We ran G0W0@ωB97X-D3(BJ)//ωB97X-D3(BJ) on gaseous La(NH2)(OiPr)2 (name: amidodiisopropoxolanthanum) (remark: not checked against measurements) and found that its negative of the energy of occupied level 1 relative to vacuum, counted from the highest, degenerate levels grouped is 8.5 eV, its negative of the energy of occupied level 2 relative to vacuum, counted from the highest, degenerate levels grouped is 9.2 eV, its negative of the energy of occupied level 3 relative to vacuum, counted from the highest, degenerate levels grouped is 9.4 eV, its negative of the energy of occupied level 4 relative to vacuum, counted from the highest, degenerate levels grouped is 9.6 eV, its negative of the energy of occupied level 5 relative to vacuum, counted from the highest, degenerate levels grouped is 11.1 eV and its negative of the energy of occupied level 6 relative to vacuum, counted from the highest, degenerate levels grouped is 12.4 eV. We ran detailed balance with unit sticking on r²SCAN+rVV10//rev-vdW-DF2 on adsorbed Mo(C6H6)2 on silicon-terminated MoSi2(10-11) (hexagonal polymorph) (remark: the same calculation in rev-vdW-DF2 missed its lab check on binding energies) and found that its desorption rate constant at 200 °C, log10(k/s⁻¹) is 2.8. When an O atom (bonded to 1 Ga and 2 Zn; 3.17 Å from the defect) at an O vacancy with one H 3.9 Å away (charge -1; as H on metal; the missing O was bonded to 4 Zn; the metals nearest to the vacant site are Zn at 1.6 Å, Zn at 1.8 Å, Zn at 1.9 Å, Zn at 2.1 Å and Zn at 2.9 Å) in amorphous Ga-Zn-O with Ga:Zn = 1:2 is calculated with LAK on r²SCAN geometries (remark: such values missed their lab check; a learned potential made the glass; it may ionize in a larger cell; metals trap two of the electrons, and in HSE06 such forms are almost never as stable as charge +1), the ¹⁷O QCC (C_Q) is 2.93 MHz. When an O atom (neighbours Zn at 1.94 Å (which has 4 O), In at 2.13 Å (4 O), In at 2.13 Å (5 O); 3.48 Å from the defect) at an O vacancy holding one H (charge 0; as H on metal; the missing O was bonded to 2 In and 1 Zn; nearest metals In at 1.9 Å, Zn at 2.0 Å, In at 2.5 Å, Ga at 3.3 Å and In at 3.5 Å) in a-In–Ga–Zn–O with cation ratio In:Ga:Zn = 3:1:1 is calculated with r2SCAN meta-GGA (remark: a learned potential made the glass; it may ionize in a larger cell; this form is never the stable one in HSE06), the local s spin magnetization inside the PAW sphere is 0.003 electrons and the p spin population ρp inside the atom's PAW sphere is 0.035 electrons. We ran r2SCAN meta-GGA on P on In's site next to P on In's site in zinc-blende InP (F-43m) (charge 0, C1 symmetry, local vibrational mode: the 13th highest of 15 found about its light atoms, in a phonon gap) (remark: its lab check passed, but had no case like this; further local modes may be missing) and found that its harmonic vibrational frequency is 204 cm^-1. When Cu on Zn's site next to interstitial Li in wurtzite ZnO (P63mc) (charge +1, C1 symmetry, local vibrational mode: the 2nd highest of 2, mostly of atoms other than the defect's Li, in a phonon gap) is calculated with HSE06 at r²SCAN's lattice (remark: its lab check passed, but had no case like this), the harmonic vibrational frequency is 319 cm^-1. We ran r2SCAN meta-GGA on the O atom (of those within 4 Å) whose 1s level changes most at an O vacancy holding one H (charge -1; with two electrons trapped on metals) in a-In–Ga–Zn–O with cation ratio In:Ga:Zn = 2:1:1 (remark: such values missed their lab check; a learned potential made the glass; most sites may ionize in a larger cell; some sites aren't minima in HSE06; some sites include a lasting rearrangement of the glass; most sites are probably less stable than at charge +1) and found that its mean absolute ¹⁷O NQCC (C_Q) of 34 oxygen sites is 4.00 MHz, its unsigned ¹⁷O QCC (C_Q), min. over 34 sites is 1.06 MHz, its max abs(C_Q) of ¹⁷O over 34 sites is 6.13 MHz, its ¹⁷O NQCC (C_Q) magnitude scatter (1σ, N = 34 sites) is 1.29 MHz, its ¹⁷O NMR quadrupolar coupling magnitude abs(C_Q), averaged over the 6 sites with 2 O–In and 1 O–Ga bonds each is 4.92 MHz and its ¹⁷O NMR quadrupolar coupling magnitude abs(C_Q), averaged over the 3 sites with 2 O–In and 1 O–Zn bonds each is 4.74 MHz. When an interstitial O2 molecule in amorphous In-Ga oxide (In:Ga = 3:1) (at a site beside a void where it rests at charge 0 as a triplet O2 molecule, with O bonded to no metal, and O bonded to no metal) is calculated with HISS (remark: a learned potential made the glass; not checked against measurements, and a related check on crystals missed; one site in one model), the defect correlation energy U_eff is 0.34 eV.